Calculated properties

Compound & Symmetry & Theory & Bulk modulus [GPa] \\
\hline
AlMn4Ti4 & R-3 & PBEsol & 171 \\